Calculated properties

| crystal | system | functional | remark | Zn 1s BE shift (initial state only) vs. mean Zn BE of the defect-free film [eV] | initial-state Zn 1s core-level shift (CLS) from the same atom's binding energy in the pristine structure [eV] |
|---|---|---|---|---|---|
| low-density a-InGaZnO₄ (ρ = 5.53 g/cm³) | Zn atom (neighbours O at 1.90, 1.99, 2.01 and 2.06 Å; nearest metal Ga at 2.73 Å; 2.07 Å from the defect) at an O vacancy (charge +2; the missing O was bonded to 1 In and 3 Zn; nearest metals Zn at 2.1 Å, In at 2.2 Å, Zn at 2.7 Å, Zn at 2.8 Å and Ga at 3.3 Å) | r2SCAN | not checked against measurements; a learned potential made the glass; without the cell's charged background, about 0.2 eV higher per unit of positive charge; with the core hole its sign may differ | 0.57 | 0.78 |
| amorphous In-Zn oxide (In:Zn = 1:3) | Zn atom (bonded to 4 O; 2.81 Å from the defect) at an O vacancy (charge +2; the missing O was bonded to 3 In and 1 Zn; nearest metals In at 2.0 Å, In at 2.2 Å, In at 2.6 Å, Zn at 2.8 Å and Zn at 2.9 Å) | r2SCAN | not checked against measurements; a learned potential made the glass; includes a lasting rearrangement of the glass; without the cell's charged background, about 0.2 eV higher per unit of positive charge; with the core hole its sign may differ | 0.06 | -0.40 |
| amorphous In-Ga-Zn oxide (In:Ga:Zn = 1:1:2) | Zn atom (bonded to 4 O; 2.56 Å from the defect) at an O vacancy holding two H (charge +2; as one H on metal and a hydroxyl; the missing O was bonded to 1 In, 1 Ga and 2 Zn; nearest metals In at 2.0 Å, Zn at 2.2 Å, Zn at 2.4 Å, Ga at 2.6 Å and Zn at 3.5 Å) | r2SCAN | not checked against measurements; a learned potential made the glass; includes a lasting rearrangement of the glass; without the cell's charged background, about 0.2 eV higher per unit of positive charge; with the core hole its sign may differ | 0.38 | 0.37 |
| amorphous mixed oxide of indium, gallium and zinc in the atomic proportions 2:1:1 | Zn atom (bonded to 4 O; 3.95 Å from the defect) at an O vacancy holding one H (charge -1; as H on metal; the missing O was bonded to 1 In, 1 Ga and 1 Zn; nearest metals In at 2.2 Å, In at 2.6 Å, Ga at 3.3 Å, Zn at 3.6 Å and Ga at 3.8 Å) | r2SCAN | not checked against measurements; a learned potential made the glass; it may ionize in a larger cell; metals trap two of the electrons, and in HSE06 such forms are almost never as stable as charge +1; includes a lasting rearrangement of the glass; without the cell's charged background, about 0.2 eV higher per unit of positive charge; with the core hole its sign may differ | -0.17 | -0.11 |
| amorphous mixed oxide of indium, gallium and zinc in the atomic proportions 4:1:1 | Zn atom (bonded to 4 O; 3.31 Å from the defect) at interstitial H (charge -1; as a hydroxyl; nearest metals Zn at 2.3 Å, In at 2.5 Å, In at 2.6 Å, In at 2.6 Å and In at 2.8 Å) | r2SCAN | not checked against measurements; a learned potential made the glass; it may ionize in a larger cell; metals trap two of the electrons, and in HSE06 such forms are almost never as stable as charge +1; without the cell's charged background, about 0.2 eV higher per unit of positive charge; with the core hole its sign may differ | 0.13 | 0.18 |
| amorphous mixed oxide of indium, gallium and zinc in the atomic proportions 3:1:1 | Zn atom (bonded to 6 O; to 5 O without the defect; 3.15 Å from the defect) at an O vacancy holding one H (charge -1; as H on metal; the missing O was bonded to 2 In and 1 Zn; nearest metals In at 1.6 Å, In at 2.1 Å, In at 2.2 Å, Zn at 2.6 Å and Zn at 3.1 Å) | r2SCAN | not checked against measurements; a learned potential made the glass; it may ionize in a larger cell; metals trap two of the electrons, and in HSE06 such forms are almost never as stable as charge +1; without the cell's charged background, about 0.2 eV higher per unit of positive charge; with the core hole its sign may differ | -0.23 | -0.02 |
| a-Ga-Zn-O (cation ratio Ga:Zn = 1:2) | Zn atom (bonded to 4 O; 3.38 Å from the defect) at interstitial H (charge -1; as a hydroxyl; nearest metals Ga at 2.3 Å, Zn at 2.3 Å, Zn at 2.4 Å, Zn at 2.6 Å and Zn at 2.7 Å) | r2SCAN | not checked against measurements; a learned potential made the glass; metals trap two of the electrons, and in HSE06 such forms are almost never as stable as charge +1; includes a lasting rearrangement of the glass; without the cell's charged background, about 0.2 eV higher per unit of positive charge; with the core hole its sign may differ | 0.10 | -0.03 |
| amorphous In-Ga-Zn oxide (In:Ga:Zn = 1:3:6) | Zn atom (bonded to 3 O; to 4 O without the defect; 1.87 Å from the defect) at an O vacancy (charge 0; the missing O was bonded to 1 Ga and 3 Zn; nearest metals Ga at 1.6 Å, Zn at 1.6 Å, Zn at 1.9 Å, Zn at 2.5 Å and Zn at 3.3 Å) | r2SCAN | not checked against measurements; a learned potential made the glass; with the core hole its sign may differ | 0.67 | 0.78 |